DFT results

CrRh2Co (I4/mmm), (100) surface, 7.4 Å film by DFT-PBEsol (remark: doubtful) -> vacuum work function 4.9 eV
MnFe₂Pt₂Ni(110) (P4/mmm), 7.6 Å thick film by DFT-PBEsol (remark: not the ground state) -> vacuum work function 4.8 eV
Ta₁₁W(010) (Cmmm), 13.9 Å thick film by HISS -> vacuum work function 5.0 eV
CrMo₃C₂N₂(112̄0) (P3m1), 4.2 Å thick film by DFT-PBEsol -> vacuum work function 4.3 eV